First-principles data

Ag5Al3 [C2/m], (101) surface by r2SCAN → work function 4.5 eV
B2 AlIr [Pm-3m], (211) surface by r2SCAN → work function 4.9 eV
cubic PtPbTe [P2_13], (100) surface by r2SCAN → work function 4.5 eV
tetragonal Al6MoTi [P4/mmm], (112) surface by r2SCAN → work function 4.4 eV
Hf3ZnO [Cmcm], (130) surface by r2SCAN → work function 3.9 eV
SrAg4Cd [Cmmm], (100) surface by r2SCAN → work function 3.8 eV
rhombohedral Rh7Ca3B2 [R-3m], (0001) surface by r2SCAN → work function 2.8 eV
cubic BiTlTi6 [Pm-3], (210) surface by r2SCAN → work function 3.9 eV
rhombohedral Co2Fe5 [R-3m], (11-20) surface by r2SCAN → work function 4.9 eV
ZrTiC [Imma], (110) surface by PBEsol → work function 3.7 eV
monoclinic Zn6Rh [C2/c], (010) surface by r2SCAN+rVV10 → work function 4.5 eV
monoclinic Mo2Zr2C3 [C2/m], (001) surface by r2SCAN → work function 4.0 eV
monoclinic Co3Fe8 [C2/m], (40-3) surface by r2SCAN → work function 4.9 eV
Fe2Be [I4/mcm], (321) surface by r2SCAN → work function 4.3 eV
Cs4NbO4 [I-4], (100) surface by r2SCAN+rVV10 → work function 1.8 eV
cubic Ti3ON3 [I-43m], (310) surface by r2SCAN → work function 3.8 eV